Computed values

glassy (HfO2)0.693(Al2O3)0.307
functional: r2SCAN with HSE06's shift
remark: a learned potential made the glass
computed Tauc gap: 5.82 eV
optical constant n at 633 nm: 1.919